First-principles data

| crystal | symmetry | method | bulk modulus B0 [GPa] |
|---|---|---|---|
| V2NbB2C | P-3m1 | MACE-MPA-0 (machine-learned potential) | 282 |